DFT results

GGA-PBE predicts that a (100) slab of C54 titanium disilicide (film thickness 8.4 Å) has an electronic DOS in a window of about ±0.2 eV centered on the Fermi energy of 0.643 states/eV per atom.
GGA-PBE gives a (0001) slab of hcp zinc (film thickness 7.4 Å) an electronic DOS in a window of about ±0.2 eV centered on the Fermi energy of 0.206 states/eV per atom.
GGA-PBEsol predicts that the (110) surface of CoPtAuCu in Pmm2 (8.9 Å film) has an electronic DOS in a window of about ±0.2 eV centered on the Fermi energy of 0.908 states/eV per atom and a largest atomic spin magnetic moment of 1.991 μB.
GGA-PBEsol predicts that a (110) slab of cubic ScPdZnAl in F-43m (film thickness 11.3 Å) has an electronic DOS in a window of about ±0.2 eV centered on the Fermi energy of 0.531 states/eV per atom.
GGA-PBEsol predicts that a (110) slab of orthorhombic PtCuO2 in Pmna (film thickness 4.9 Å) has an electronic DOS in a window of about ±0.2 eV centered on the Fermi energy of 0.664 states/eV per atom.
GGA-PBE predicts that a (110) slab of cubic TiMg in Pm-3m (film thickness 14.1 Å) has an electronic DOS in a window of about ±0.2 eV centered on the Fermi energy of 1.362 states/eV per atom.
r²SCAN predicts that a (101) slab of tetragonal VSb2 (vanadium diantimonide) in I4/mcm (film thickness 10.5 Å) has an electronic DOS in a window of about ±0.2 eV centered on the Fermi energy of 0.671 states/eV per atom.
GGA-PBE gives a (110) film of VCoSi (roughly 12 angstroms thick, using the ordered phase's crystallographic axes, outermost silicon atoms replaced by titanium) an electronic DOS in a window of about ±0.2 eV centered on the Fermi energy of 0.426 states/eV per atom, a spin polarization ratio near the Fermi energy of 16.11 % and a largest atomic spin magnetic moment of 0.573 μB.
GGA-PBE predicts that a (11-20) slab of trigonal Fe3Co2Ni in P-3m1 (film thickness 6.0 Å) has an electronic DOS in a window of about ±0.2 eV centered on the Fermi energy of 0.783 states/eV per atom, a spin polarization ratio near the Fermi energy of -60.13 % and a largest atomic spin magnetic moment of 2.966 μB.
revPBE predicts that the (11-20) surface of sudburyite (PdSb) in P63/mmc (8.2 Å film) (remark: doubtful) has an electronic DOS in a window of about ±0.2 eV centered on the Fermi energy of 0.440 states/eV per atom.
r²SCAN gives a (101) slab of tetragonal YTi2Ga4 in I4/mmm (film thickness 4.2 Å) an electronic DOS in a window of about ±0.2 eV centered on the Fermi energy of 1.438 states/eV per atom.
GGA-PBEsol predicts that LaIn3 in Pm-3m has an electronic DOS in a window of about ±0.2 eV centered on the Fermi energy of 0.523 states/eV per atom.
GGA-PBEsol predicts that a (10-10) slab of trigonal HfTa2C3 in P-3m1 (film thickness 8.3 Å) has an electronic DOS in a window of about ±0.2 eV centered on the Fermi energy of 0.353 states/eV per atom.
AM05 predicts that the (11-20) surface of CaMg in R-3m (11.1 Å film) has an electronic DOS in a window of about ±0.2 eV centered on the Fermi energy of 1.012 states/eV per atom.
r²SCAN predicts that a (110) film of FeCo (approximately 10 Å thick, with Mn on the outermost Co sites) has an electronic DOS in a window of about ±0.2 eV centered on the Fermi energy of 0.650 states/eV per atom, a spin polarization ratio near the Fermi energy of -52.01 % and a largest atomic spin magnetic moment of 3.537 μB.
GGA-PBEsol predicts that a (001) slab of monoclinic Mn2IrPt in C2/m (film thickness 4.3 Å) (remark: not the ground state) has an electronic DOS in a window of about ±0.2 eV centered on the Fermi energy of 1.228 states/eV per atom, a spin polarization ratio near the Fermi energy of 30.35 % and a largest atomic spin magnetic moment of 3.403 μB.
vdW-DF-C09 predicts that rhombohedral NiSb2Te4 in R-3m has an electronic DOS in a window of about ±0.2 eV centered on the Fermi energy of 0.691 states/eV per atom.
r²SCAN predicts that SbTe2I in Pmma has an electronic DOS in a window of about ±0.2 eV centered on the Fermi energy of 0.284 states/eV per atom.
LDA predicts that a (100) slab of tetragonal TaNiAl2 in I-4m2 (film thickness 5.7 Å) has an electronic DOS in a window of about ±0.2 eV centered on the Fermi energy of 0.742 states/eV per atom.
GGA-PBEsol predicts that AlWRu in P3m1 has an electronic DOS in a window of about ±0.2 eV centered on the Fermi energy of 0.750 states/eV per atom and a mean Fermi velocity ⟨vF⟩ of 3.921 10⁵ m/s.
GGA-PBE gives a (110) slab of tetragonal NbMnN in I41md (film thickness 7.4 Å) an electronic DOS in a window of about ±0.2 eV centered on the Fermi energy of 0.685 states/eV per atom and a spin polarization ratio near the Fermi energy of -7.83 %.
GGA-PBEsol predicts that a (110) film of IrAl (approximately 11 Å thick, with W on the outermost Al sites) has an electronic DOS in a window of about ±0.2 eV centered on the Fermi energy of 0.658 states/eV per atom.
r²SCAN gives a (010) slab of monoclinic Zr4CN3 in C2/m (film thickness 6.5 Å) an electronic DOS in a window of about ±0.2 eV centered on the Fermi energy of 0.452 states/eV per atom.
r2SCAN+SOC gives tetragonal RhPt in P4/mmm an electronic DOS in a window of about ±0.2 eV centered on the Fermi energy of 1.611 states/eV per atom.
PBE+D3(BJ) predicts that ZrTiSe4 in P2/m has an electronic DOS in a window of about ±0.2 eV centered on the Fermi energy of 0.212 states/eV per atom.
r²SCAN gives a (11-20) slab of hexagonal CaEu in P-6m2 (film thickness 11.7 Å) (remark: doubtful) an electronic DOS in a window of about ±0.2 eV centered on the Fermi energy of 0.957 states/eV per atom and a spin polarization ratio near the Fermi energy of 20.86 %.
r2SCAN+rVV10 predicts that the (11-20) surface of TiCrC2 in R-3m (7.3 Å film) has an electronic DOS in a window of about ±0.2 eV centered on the Fermi energy of 0.545 states/eV per atom.
RPBE+D3 predicts that the (001) surface of LiAlSi in P4/nmm (13.2 Å film) has an electronic DOS in a window of about ±0.2 eV centered on the Fermi energy of 0.175 states/eV per atom.
r²SCAN gives CuO in P42/mmc an electronic DOS in a window of about ±0.2 eV centered on the Fermi energy of 0.548 states/eV per atom and a mean Fermi velocity ⟨vF⟩ of 2.995 10⁵ m/s.
r²SCAN gives monoclinic RuNiGe2 in P21/m an electronic DOS in a window of about ±0.2 eV centered on the Fermi energy of 0.376 states/eV per atom.
r2SCAN+rVV10 predicts that a (010) slab of monoclinic Ag2Ni3Sn2 in Cm (film thickness 6.0 Å) has an electronic DOS in a window of about ±0.2 eV centered on the Fermi energy of 0.676 states/eV per atom.
GGA-PBE predicts that a (010) slab of C54 titanium digermanide (film thickness 10.8 Å) has an electronic DOS in a window of about ±0.2 eV centered on the Fermi energy of 0.529 states/eV per atom.